[ωB97M-V//r²SCAN+rVV10] GaF3(01-12) at its sixfold site, ligand transfer F* + SiHCl(CH3)2 → Cl* + SiHF(CH3)2, which hands Cl to a top Ga atom (originally bonded to 6 F), 2.01 nm² cell (remark: not checked against measurements): ΔE of the deepest bound state found vs. the separated reactants = -2.06 eV, energy of the separated products relative to the most strongly bound state found = 1.42 eV